{"compound": "SnAg3", "system": "(100) film, about 7 Å thick", "method": "WC", "E_vac − E_F [eV]": 4.53}
{"compound": "Ni3Ge2", "space_group": "No. 187", "system": "(11-20) facet, 3.9 Å film", "method": "PBEsol", "DOS within ~0.2 eV of E_F [states/eV per atom]": 0.885}
{"compound": "SnSSe", "space_group": "No. 186", "system": "sheet, 1 layer", "method": "HSE06@PBE", "calculated lowest direct band-gap energy E_dir [eV]": 2.099}
{"compound": "Mg3ZnF8", "space_group": "Immm", "method": "SevenNet-l3i5+D3(BJ) (machine-learned potential)", "arithmetic mean of the Voigt and Reuss shear moduli [GPa]": 46.19, "aggregate Young's modulus Y (VRH) [GPa]": 119.4, "highest phonon frequency at q = 0 for the cell used in the calculation [1/cm]": 509.9, "E_mix (ref. MgF2 and ZnF2, both P42/mnm) [meV/atom]": 2.267, "Voigt-Reuss-Hill Poisson ratio ν_VRH": 0.292, "aggregate compressional wave velocity V_P [km s⁻¹]": 6.650}
{"compound": "Cu2Ga2InAlO8", "space_group": "No. 6", "method": "PBE", "average volume per atom [A^3/atom]": 11.2}
{"compound": "In2NP", "space_group": "No. 156", "system": "(11-20) facet, 7.8 Å film", "method": "WC", "ionisation energy [eV]": 5.25}
{"compound": "InBiSe3", "space_group": "No. 160", "system": "sheet, 1 layer", "method": "PBE0@PBE", "remark": "doubtful", "electron affinity χ [eV]": 4.08}
{"compound": "ZrCe3O8", "space_group": "No. 221", "method": "PBE", "arithmetic mean of the Voigt and Reuss shear moduli [GPa]": 75.45, "aggregate Young's modulus Y (VRH) [GPa]": 199.6, "highest phonon frequency at q = 0 for the cell used in the calculation [1/cm]": 585.7, "Voigt-Reuss-Hill Poisson ratio ν_VRH": 0.323, "aggregate compressional wave velocity V_P [km s⁻¹]": 6.500, "polycrystalline transverse sound velocity [km s⁻¹]": 3.325}